Q: What does transition-state theory on optB88-vdW//r2SCAN+rVV10 give for the reaction [C6H5O3P]H* + Hf(NMe2)4 → [C6H5O3P]Hf(NMe2)3* + HNMe2 (Hf(NMe2)4 = tetrakis(dimethylamido)hafnium) at a full inhibitor layer of phenylphosphonic acid (bound by PhPO3H2 + OH* → PC6H5O3* + H* + H2O; 3.3 per nm²), less one molecule per cell, on OH-terminated amorphous HfO2 (6.7 OH nm⁻²) (1.19 nm² periodic slab, gas held at 10 Pa) (remark: not checked against measurements; an upper limit; one patch of a glass that a learned potential made; the reference layer relaxed to a lower form; with estimated vibrations)?
A: The log10(r_net / s⁻¹) per site at 150 °C, competing reactions neglected is 4.1, the log10(r_net / s⁻¹) per site at 250 °C, competing reactions neglected is 4.1 and the log10(r_net / s⁻¹) per site at 350 °C, competing reactions neglected is 4.0.

Q: What does transition-state theory on optB88-vdW//r2SCAN+rVV10 give for the reaction [C6H6N]* + GaMe3 → Me* + [C6H6N]GaMe2 (GaMe3 = trimethylgallium) at a full inhibitor layer of aniline (bound by aniline → C6H6N* + ½ H2; 4.5 per nm²) on bare TiN(100) (1.78 nm² cell, gas at 10 Pa) (remark: not checked against measurements; a higher saddle may lie on the way; from a constrained structure, not a true saddle; with estimated vibrations)?
A: The log10(r_net / s⁻¹) per site at 150 °C, competing reactions neglected is -26.0, the log10(r_net / s⁻¹) per site at 250 °C, competing reactions neglected is -21.4 and the log10(r_net / s⁻¹) per site at 350 °C, competing reactions neglected is -18.3.

Task: estimate the transition-state theory on rev-vdW-DF2//r2SCAN+rVV10 result for the reaction Ru(EtCp)2 → C14H17Ru* + H* (by C-H scission; Ru(EtCp)2 = bis(ethylcyclopentadienyl)ruthenium) at a full inhibitor layer of 1,2-ethanedithiol (bound by ethanedithiol → C2H5S2* + ½ H2; 6.1 per nm²) on bare copper(111) (1.48 nm² periodic slab, gas held at 10 Pa) (remark: not checked against measurements; a surface atom is drawn up, over an unknown barrier; from a constrained structure, not a true saddle; the final products' energy is unknown; with estimated vibrations).
Answer: log10(r_net / s⁻¹) per site at 150 °C, competing reactions neglected -24.9, log10(r_net / s⁻¹) per site at 250 °C, competing reactions neglected -20.3 and log10(r_net / s⁻¹) per site at 350 °C, competing reactions neglected -17.1

Q: What does transition-state theory on optB88-vdW//r2SCAN+rVV10 give for the reaction O-H* + Ru(EtCp)2 → O-Ru(EtCp)* + EtCpH (Ru(EtCp)2 = bis(ethylcyclopentadienyl)ruthenium) at a full inhibitor layer of (tert-butyl)(dimethylamino)dimethylsilane (bound by SiMe2(tBu)(NMe2) + H* → SiC6H15* + C2H7N; 2.1 per nm²), less one molecule per cell, on OH-terminated amorphous SiO2 (4.1 OH nm⁻²) (1.45 nm² periodic slab, gas held at 10 Pa) (remark: not checked against measurements; a higher saddle may lie on the way; an unconfirmed saddle; one patch of a glass that a learned potential made; the slab has a lower form; with estimated vibrations)?
A: The log10(r_net / s⁻¹) per site at 150 °C, competing reactions neglected is -17.9, the log10(r_net / s⁻¹) per site at 250 °C, competing reactions neglected is -14.9 and the log10(r_net / s⁻¹) per site at 350 °C, competing reactions neglected is -13.0.

Q: What does transition-state theory on r2SCAN+rVV10 give for the reaction SiH3(NSi2H6) → SiH2(NSi2H6)* + H* at a full inhibitor layer of aniline (bound by aniline → C6H6N* + ½ H2; 2.7 per nm²), less one molecule per cell, on bare W(110) (1.48 nm² cell, gas at 10 Pa) (remark: not checked against measurements; from a constrained structure, not a true saddle; with estimated vibrations)?
A: The log10(r_net / s⁻¹) per site at 150 °C, competing reactions neglected is 4.4, the log10(r_net / s⁻¹) per site at 250 °C, competing reactions neglected is 4.3 and the log10(r_net / s⁻¹) per site at 350 °C, competing reactions neglected is 4.3.

Q: What does transition-state theory on r2SCAN+rVV10 give for the reaction ZnEt2 → ZnEt* + Et* (ZnEt2 = diethylzinc) at a full inhibitor layer of butanethiol (bound by BuSH → C4H9S* + ½ H2; 5.9 per nm²) on bare Mo(110) (1.54 nm² cell, gas at 10 Pa) (remark: not checked against measurements; from a constrained structure, not a true saddle; the inhibitors move aside, over an unknown barrier; the product can fall back, so it assumes a further step that takes 1 s; the top may be a constrained point on the way into the layer; with estimated vibrations)?
A: The log10(r_net / s⁻¹) per site at 150 °C, competing reactions neglected is -16.7, the log10(r_net / s⁻¹) per site at 250 °C, competing reactions neglected is -16.1 and the log10(r_net / s⁻¹) per site at 350 °C, competing reactions neglected is -15.6.

Task: estimate the transition-state theory on r2SCAN+rVV10 result for the reaction Ru(EtCp)2 → C14H17Ru* + H* (by C-H scission, on the surface's metal atoms; Ru(EtCp)2 = bis(ethylcyclopentadienyl)ruthenium) at a full inhibitor layer of (dimethylamino)trimethylsilane (bound by SiMe3(NMe2) → SiC5H14N* + ½ H2; 2.0 per nm²) on bare tetragonal W2N(001) in the β-Mo2N structure (1.46 nm² periodic slab, gas held at 10 Pa) (remark: not checked against measurements; assumes that the H is carried off; its electronic state is in doubt; the slab has a lower form; the top may be a constrained point on the way into the layer; with estimated vibrations).
Answer: log10(r_net / s⁻¹) per site at 150 °C, competing reactions neglected -5.0, log10(r_net / s⁻¹) per site at 250 °C, competing reactions neglected -4.6 and log10(r_net / s⁻¹) per site at 350 °C, competing reactions neglected -4.2

Task: estimate the transition-state theory on HSE06-D3(BJ)//r2SCAN+rVV10 result for the reaction Hf(NEtMe)4 → Hf(NEtMe)3* + NEtMe* (Hf(NEtMe)4 = tetrakis(ethylmethylamido)hafnium) on amorphous Al2O3 with 7.2 F per nm² (2.22 nm² cell, gas at 10 Pa) (remark: r2SCAN+rVV10 missed its lab check on sticking probabilities; includes a rearrangement of the surface; one patch of a glass that a learned potential made; the slab has a lower form).
Answer: log10(r_net / s⁻¹) per site at 150 °C, competing reactions neglected 3.4, log10(r_net / s⁻¹) per site at 250 °C, competing reactions neglected 4.0, log10(r_net / s⁻¹) per site at 350 °C, competing reactions neglected 4.0 and log10(r_net / s⁻¹) per site at 450 °C, competing reactions neglected 4.0